{"formula": "TiZr2", "sg": "P6/mmm", "xc": "r2SCAN meta-GGA", "lowest optical phonon at the zone centre (negative if imaginary) [cm⁻¹]": 97.08}
{"formula": "trigonal BaGe₂", "sg": "P-3m1", "case": "on the lattice of BaSi2", "xc": "HSE06 hybrid DFT", "lowest optical phonon at the zone centre (negative if imaginary) [cm⁻¹]": 111.8}
{"formula": "hexagonal Al₃Pd₂Sr", "sg": "P6/mmm", "xc": "SG4", "lowest optical phonon at the zone centre (negative if imaginary) [cm⁻¹]": 97.88}
{"formula": "monoclinic SnF₂", "sg": "C2/m", "xc": "rVV10", "lowest optical phonon at the zone centre (negative if imaginary) [cm⁻¹]": -118.9}
{"formula": "monoclinic Zn₂Pb₂STe₃", "sg": "Pm", "xc": "DFT (PBEsol)", "lowest optical phonon at the zone centre (negative if imaginary) [cm⁻¹]": 29.09}
{"formula": "orthorhombic W₂TaNbSi₂", "sg": "Fmm2", "xc": "MACE-MPA-0 (machine-learned potential)", "lowest optical phonon at the zone centre (negative if imaginary) [cm⁻¹]": 78.77}
{"formula": "LuCuSi", "sg": "P63mc", "xc": "PET-MAD-S 1.6 (machine-learned potential)", "remark": "doubtful", "lowest optical phonon at the zone centre (negative if imaginary) [cm⁻¹]": 63.98}
{"formula": "tetragonal Na₂FrAsS₄", "sg": "I-42m", "xc": "DFT (PBEsol)", "lowest optical phonon at the zone centre (negative if imaginary) [cm⁻¹]": 40.77, "mean electronic relative permittivity": 3.983, "long-wavelength refractive index (mean over directions)": 1.996, "birefringence (extraordinary less ordinary index)": 0.025}
{"formula": "Cd2Mg3ZnSe6", "sg": "P1", "xc": "r2SCAN meta-GGA", "lowest optical phonon at the zone centre (negative if imaginary) [cm⁻¹]": 44.01, "mean electronic relative permittivity": 5.189, "long-wavelength refractive index (mean over directions)": 2.278}
{"formula": "monoclinic VTlBr₆", "sg": "C2/m", "xc": "HSE06 hybrid DFT", "remark": "doubtful: it relaxed to a cell whose proportions differ from the given one's by over 8%", "lowest optical phonon at the zone centre (negative if imaginary) [cm⁻¹]": 13.17}
{"formula": "orthorhombic V₃ZrC₄", "sg": "Pmm2", "xc": "HSE06 hybrid DFT", "lowest optical phonon at the zone centre (negative if imaginary) [cm⁻¹]": 129.3}
{"formula": "tetragonal Ir₂Nb", "sg": "I4/mmm", "xc": "vdW-DF3-opt1", "lowest optical phonon at the zone centre (negative if imaginary) [cm⁻¹]": 75.65}
{"formula": "orthorhombic LiScBaSSe₂", "sg": "Cmcm", "case": "+2% biaxial strain in the (100) plane", "xc": "r2SCAN meta-GGA", "lowest optical phonon at the zone centre (negative if imaginary) [cm⁻¹]": 60.82, "mean electronic relative permittivity": 6.134, "long-wavelength refractive index (mean over directions)": 2.477}
{"formula": "cubic VAlO₄", "sg": "F-43m", "xc": "r2SCAN meta-GGA", "lowest optical phonon at the zone centre (negative if imaginary) [cm⁻¹]": -25.01}
{"formula": "trigonal PbBaSO₆", "sg": "P312", "xc": "HSE06 hybrid DFT", "lowest optical phonon at the zone centre (negative if imaginary) [cm⁻¹]": 87.31}
{"formula": "3R-Lu₂CCl₂", "case": "at 1.5 GPa", "xc": "HSE06+D3(BJ)", "lowest optical phonon at the zone centre (negative if imaginary) [cm⁻¹]": 97.19}
{"formula": "Pt2Pd3", "sg": "I4/mmm", "case": "+1.5% biaxial strain in the (110) plane, other dimensions held", "xc": "r2SCAN meta-GGA", "lowest optical phonon at the zone centre (negative if imaginary) [cm⁻¹]": 55.91}
{"formula": "hexagonal BBr₃", "sg": "P6₃/m", "case": "at 3 GPa", "xc": "PBEsol+D3", "lowest optical phonon at the zone centre (negative if imaginary) [cm⁻¹]": 52.55}
{"formula": "tetragonal Al₄As₂PSb", "sg": "I-4", "case": "on the lattice of Ga4As2PSb", "xc": "PET-OMAD-S+D3(BJ) (machine-learned potential)", "lowest optical phonon at the zone centre (negative if imaginary) [cm⁻¹]": 77.31}
{"formula": "tetragonal HfAs₂", "sg": "P4/nmm", "xc": "r2SCAN meta-GGA", "lowest optical phonon at the zone centre (negative if imaginary) [cm⁻¹]": 61.40}
{"formula": "trigonal AlScYN₃", "sg": "P3m1", "xc": "DFT (PBEsol)", "lowest optical phonon at the zone centre (negative if imaginary) [cm⁻¹]": 146.6, "mean lattice thermal conductivity at 300 K [W/(m K)]": 8.154, "lattice thermal conductivity across the c axis at 300 K [W/(m K)]": 8.431, "lattice thermal conductivity along the c axis at 300 K [W/(m K)]": 7.600, "mean lattice thermal conductivity at 300 K with a single isotope of each element [W/(m K)]": 8.155}
{"formula": "InLaPt2Al2", "sg": "P-3m1", "xc": "HSE06 hybrid DFT", "lowest optical phonon at the zone centre (negative if imaginary) [cm⁻¹]": 56.57}
{"formula": "trigonal WMoLiCs₃O₈", "sg": "P3m1", "xc": "r2SCAN meta-GGA", "lowest optical phonon at the zone centre (negative if imaginary) [cm⁻¹]": 31.08}
{"formula": "orthorhombic In₂S₃", "sg": "Pbcn", "xc": "r2SCAN meta-GGA", "lowest optical phonon at the zone centre (negative if imaginary) [cm⁻¹]": 59.88}
{"formula": "GeSbSe3", "sg": "R-3", "xc": "DFT-LDA", "lowest optical phonon at the zone centre (negative if imaginary) [cm⁻¹]": 43.18}
{"formula": "rhombohedral SnPbSc₂O₆", "sg": "R3", "xc": "DFT (PBEsol)", "lowest optical phonon at the zone centre (negative if imaginary) [cm⁻¹]": 81.67, "mean electronic relative permittivity": 5.485, "long-wavelength refractive index (mean over directions)": 2.342, "birefringence (extraordinary less ordinary index)": -0.059}
{"formula": "rhombohedral ordered Mg₀.₈Zn₀.₂O", "sg": "R-3m", "xc": "DFT (PBEsol)", "lowest optical phonon at the zone centre (negative if imaginary) [cm⁻¹]": 112.8, "mean electronic relative permittivity": 3.490, "mean lattice thermal conductivity at 300 K [W/(m K)]": 13.32, "lattice thermal conductivity across the c axis at 300 K [W/(m K)]": 16.28, "lattice thermal conductivity along the c axis at 300 K [W/(m K)]": 7.414, "mean lattice thermal conductivity at 300 K with a single isotope of each element [W/(m K)]": 13.99}
{"formula": "rhombohedral Cd₂YSbO₆", "sg": "R3", "case": "+1.5% shear strain between [0001] and [11-20]", "xc": "DFT (PBEsol)", "lowest optical phonon at the zone centre (negative if imaginary) [cm⁻¹]": 86.50}
{"formula": "Sn11C", "sg": "P3m1", "xc": "DFT (PBEsol)", "lowest optical phonon at the zone centre (negative if imaginary) [cm⁻¹]": 21.73}
{"formula": "monoclinic VP₄", "sg": "C2/c", "case": "-2.4% biaxial strain in the (100) plane", "xc": "DFT (PBEsol)", "lowest optical phonon at the zone centre (negative if imaginary) [cm⁻¹]": 152.6}
{"formula": "wurtzite-derived MgGeN₂", "xc": "DFT (PBEsol)", "lowest optical phonon at the zone centre (negative if imaginary) [cm⁻¹]": 159.4, "mean electronic relative permittivity": 5.056, "long-wavelength refractive index (mean over directions)": 2.248}
{"formula": "rhombohedral Ti₃Te₂Se", "sg": "R32", "case": "on the lattice of Zr3Te2Se", "xc": "r2SCAN meta-GGA", "lowest optical phonon at the zone centre (negative if imaginary) [cm⁻¹]": 31.93}